Calculated properties

ωB97M-V without VV10//ωB97X-D3(BJ) gives gaseous InF2 (name: indium difluoride) (remark: not checked against measurements) an isotropic static electronic polarizability of 5.63 Å³.